Within r²SCAN+rVV10, an isolated Al adatom on monolayer MoS2 under 3% biaxial tensile strain (remark: this method missed its lab check on metal adatoms; may depend on the cell and k-mesh) is found to have an adatom adsorption energy E_ads (gas-phase atom as zero, negative if bound) of -1.992 eV. a S monomer on bare ZrN(100) was studied in r²SCAN+rVV10 (remark: not checked against measurements; the program warned about an electronic state), where its adatom adsorption energy E_ads (gas-phase atom as zero, negative if bound) equals -5.148 eV. Within GGA-PBEsol, a single In atom adsorbed on Pd(111) (remark: the same calculation in r2SCAN+rVV10 missed its lab check on metal adatoms) is found to have an adatom adsorption energy E_ads (gas-phase atom as zero, negative if bound) of -4.086 eV. Within RPBE, an adsorbed Ni monomer on two Ni monolayers grown pseudomorphically on Ru(0001) (remark: the same calculation in r2SCAN+rVV10 missed its lab check on metal adatoms; it's partly embedded in the top layer; the added element's arrangement is assumed) is found to have an adatom adsorption energy E_ads (gas-phase atom as zero, negative if bound) of -3.554 eV. a single N atom adsorbed on Re(0001) was studied in GGA-PBEsol (remark: not checked against measurements), where its adatom adsorption energy E_ads (gas-phase atom as zero, negative if bound) equals -7.179 eV. one Au adatom on strained Mo(110) (εxx = εyy = +1.5%) was studied in r²SCAN+rVV10 (remark: this method missed its lab check on metal adatoms), where its adatom adsorption energy E_ads (gas-phase atom as zero, negative if bound) equals -4.165 eV. Within GGA-PBEsol, a single Co adatom on Cu(111) with Ti in a quarter of its top layer (remark: the same calculation in r2SCAN+rVV10 missed its lab check on metal adatoms; the adatom is metastable, as it's lower once it enters or rearranges the surface; functionals disagree on its spin; the added element's arrangement is assumed) is found to have an adatom adsorption energy E_ads (gas-phase atom as zero, negative if bound) of -4.243 eV. Within r²SCAN+rVV10, a single Pt adatom on W(110) under 3% of biaxial compression (remark: this method missed its lab check on metal adatoms) is found to have an adatom adsorption energy E_ads (gas-phase atom as zero, negative if bound) of -6.851 eV. Within GGA-PBEsol, an isolated V adatom on graphene (remark: the same calculation in r2SCAN+rVV10 missed its lab check on metal adatoms; a closer site of lower spin may have been missed) is found to have an adatom adsorption energy E_ads (gas-phase atom as zero, negative if bound) of -1.575 eV. a single N atom adsorbed on Rh(100) was studied in r²SCAN+rVV10 (remark: not checked against measurements; the program warned about an electronic state), where its adatom adsorption energy E_ads (gas-phase atom as zero, negative if bound) equals -5.491 eV. Within rev-vdW-DF2, a single Ta adatom on one-layer WSe2 (remark: the same calculation in r2SCAN+rVV10 missed its lab check on metal adatoms; a closer site of lower spin may have been missed; the adatom is metastable, as it's lower once it enters or rearranges the surface) is found to have an adatom adsorption energy E_ads (gas-phase atom as zero, negative if bound) of -1.834 eV. Within GGA-PBEsol, a single Ir adatom on Pt(111) under 1.5% of biaxial tension (remark: the same calculation in r2SCAN+rVV10 missed its lab check on metal adatoms; functionals disagree on its spin) is found to have an adatom adsorption energy E_ads (gas-phase atom as zero, negative if bound) of -5.941 eV. an isolated indium adatom supported on monolayer hexagonal BN was studied in HSE06+D3(BJ)//r²SCAN+rVV10 (remark: the same calculation in r2SCAN+rVV10 missed its lab check on metal adatoms), where its adatom adsorption energy E_ads (gas-phase atom as zero, negative if bound) equals -0.417 eV. Within r²SCAN+rVV10, a single Ta adatom on Al(111) under 3% of biaxial tension (remark: this method missed its lab check on metal adatoms) is found to have an adatom adsorption energy E_ads (gas-phase atom as zero, negative if bound) of -4.581 eV. an isolated Na atom on bare Ge(100) with tilted surface dimers in p(2×2) order was studied in r²SCAN+rVV10 (remark: this method missed its lab check on metal adatoms; it lies within the top layers, so is no ordinary adatom; may depend on the cell and k-mesh), where its adatom adsorption energy E_ads (gas-phase atom as zero, negative if bound) equals -2.130 eV. Within rev-vdW-DF2, a single Ir atom adsorbed on monolayer 1T-SnS2 (remark: the same calculation in r2SCAN+rVV10 missed its lab check on metal adatoms) is found to have an adatom adsorption energy E_ads (gas-phase atom as zero, negative if bound) of -6.170 eV. Within GGA-PBEsol, one Au adatom on strained Ag(111) (εxx = εyy = +3%) (remark: the same calculation in r2SCAN+rVV10 missed its lab check on metal adatoms) is found to have an adatom adsorption energy E_ads (gas-phase atom as zero, negative if bound) of -3.031 eV. Within r²SCAN+rVV10, a single H atom adsorbed on Zr(0001) (remark: not checked against measurements; the slab's magnetism may be an artefact) is found to have an adatom adsorption energy E_ads (gas-phase atom as zero, negative if bound) of -3.549 eV. Within HSE06+D3(BJ)//r²SCAN+rVV10, one nickel atom adsorbed on the bare (0001) face of β-phase Si3N4 (remark: the same calculation in r2SCAN+rVV10 missed its lab check on metal adatoms; functionals disagree on its spin; the surface is metastable, as it has a lower form) is found to have an adatom adsorption energy E_ads (gas-phase atom as zero, negative if bound) of -3.960 eV. Within RPBE, a single Ir atom adsorbed on Ni(100) (remark: the same calculation in r2SCAN+rVV10 missed its lab check on metal adatoms) is found to have an adatom adsorption energy E_ads (gas-phase atom as zero, negative if bound) of -5.272 eV. a single W atom adsorbed on Nb(110) was studied in GGA-PBEsol (remark: the same calculation in r2SCAN+rVV10 missed its lab check on metal adatoms), where its adatom adsorption energy E_ads (gas-phase atom as zero, negative if bound) equals -6.736 eV. an isolated Ru adatom on Ir(111) covered with 0.25 ML of O was studied in r²SCAN+rVV10 (remark: this method missed its lab check on metal adatoms; a lower site may have been missed; the adatom is metastable, as it's lower once it enters or rearranges the surface; the added element's arrangement is assumed), where its adatom adsorption energy E_ads (gas-phase atom as zero, negative if bound) equals -5.341 eV. a single Y adatom on bare TiN(100) was studied in r²SCAN+rVV10 (remark: this method missed its lab check on metal adatoms; the program warned about an electronic state), where its adatom adsorption energy E_ads (gas-phase atom as zero, negative if bound) equals -2.946 eV. Within GGA-PBEsol, one Ta adatom on the Au(111) surface biaxially compressed by 1.5% (remark: the same calculation in r2SCAN+rVV10 missed its lab check on metal adatoms; the adatom is metastable, as it's lower once it enters or rearranges the surface) is found to have an adatom adsorption energy E_ads (gas-phase atom as zero, negative if bound) of -4.902 eV.